Calculated properties

Q: What does r²SCAN give for a CaSn3/Ge(001) stack?
A: The interfacial energy γ is 0.17 J/m².

Q: What does r²SCAN give for a VSn2/c-BN(001) stack?
A: The interfacial energy γ is 4.36 J/m².